Crystal & Space group & System & Method & Remark & Result \\
\hline
Ni₇Pt₅ & C2/m, no. 12 & (001) surface, slab thickness = 5.5 Å & PBEsol & - & work function φ 5.2 eV \\
BiLi₂CsBr₆ & R-3, no. 148 & (11-20) surface, slab thickness = 10.4 Å & PBEsol & - & E_surf 0.2 J/m^2 \\
RuCoNi2 & R-3m & (10-10) surface, 6.6 Å film & optPBE-vdW & doubtful: it includes the strain energy of another functional's geometry & E_surf 2.4 J/m^2 \\
delta′-Ti2N & I41/amd & Au substituting for Ti, 1 in 20 & PBEsol & - & substitution energy E_sub 3.6 eV \\
GaAuZr₄ & P4/mcc, no. 124 & neutral gallium self-interstitial (Gaᵢ), cell size N_atoms = 24 & r2SCAN & - & density of states within about 0.4 eV of the Fermi energy 0.934 states/eV per atom \\
ordered Sn₀.₅Ge₂Si₀.₅N₄ & I-4, no. 82 & neutral vacant germanium site (Vac_Ge), 28 atoms per supercell, pure elements as reference & HSE06 & - & E_f 8.3 eV \\
AlNbO4 & P2/c & (001) surface, 9.7 Å film & PBEsol & - & IP 6.8 eV \\
Ti₃SiC & Pnma, no. 62 & (001) surface, slab thickness = 5.9 Å & r2SCAN+D3(BJ)-ATM & - & work function φ 4.1 eV \\
NiPtCo₂Fe₆ & P4mm, no. 99 & - & PBEsol+DMFT & - & largest lasting magnetic moment of any d shell in the paramagnetic regime 2.602 Bohr magnetons; max. instantaneous d moment 2.815 Bohr magnetons \\
K2Ag2ZrTe4 & C222 & - & PBEsol & - & bulk modulus B 23 GPa \\
Hf2TiNbSi8 & C222 & neutral Hf-on-Si antisite (next to 3 Hf, 1 Nb, 9 Si and 1 Ti), 36-atom cell, from the pure elements & PBEsol & - & E_f 1.6 eV \\
Ga₆In₅AlO₁₈ & P1, no. 1 & - & HSE06 & - & photon energy at which the absorption coefficient reaches 10 μm⁻¹ 4.804 eV; reflectance (589 nm) 7.295 %; optical constant n at 589 nm 1.740; imaginary part of the refractive index at 589 nm 0.000; optical constant n at 193 nm 1.866; imaginary part of the refractive index at 193 nm 0.439 \\